Calculated properties

rSCAN run on Cd₃Pb₂Pt₃ (Pmm2, no. 25), constrained to the Pt₃Cd₃Sn₂ lattice (remark: doubtful) finished: density of states N(E) averaged over approximately EF ± 0.2 eV = 0.342 states/eV per atom
GGA-PBE run on tetragonal potassium chlorostannate, under uniaxial strain of +3% in the [001] direction finished: theoretical energy band gap = 2.78 eV
r2SCAN meta-GGA run on Ta3VO10 (Pm), -0.8% biaxial strain in the (001) plane finished: first-shell V bond distance (max.) = 1.749 angstrom, εzz (z normal to the (001) plane) = 0.759 %
GGA-PBEsol run on Ge₂O₃Sn (I4/mmm, no. 139) (remark: without LO-TO splitting) finished: highest optical phonon frequency at Γ = 546 cm⁻¹
Tersoff (force field) run on Ge2Si (C2/m) finished: cell volume per atom = 21.7 Å³ per atom
DFT-LDA run on NaInO2 (R-3m) finished: minimum optical phonon frequency ω_min at the Γ point (imaginary modes negative) = -115.5 cm⁻¹
DFT-LDA run on C15 Mo₂Zr, under uniaxial strain of +0.8% in the [110] direction finished: density of states N(E) averaged over approximately EF ± 0.2 eV = 0.563 states/eV per atom
GLLB-SC run on AlN (aluminium nitride) finished: theoretical lowest direct bandgap = 6.249 eV [measured: band gap = 6.2 eV (wurtzite, 300 K, direct)]
GW (G₀W₀@PBE) run on zinc-blende GeSi finished: theoretical energy band gap = 1.02 eV [measured: Si0.5Ge0.5 (alloy, amorphous): optical gap = 1.45 eV (film, hydrogenated a-Si,Ge:H, about 50 at.% Ge, glow discharge, Tauc plot)]
GGA-PBEsol run on CuN₂RbV (P-4m2, no. 115) finished: cell volume per atom = 15.8 Å³ per atom
PBE+D3(BJ) run on Ga₃In₃Se₅Te (Cm, no. 8) finished: E_form = -0.47 eV per atom
GGA-PBEsol run on BiCaMg₂P (P3m1, no. 156) finished: cell volume per atom = 25.1 Å³ per atom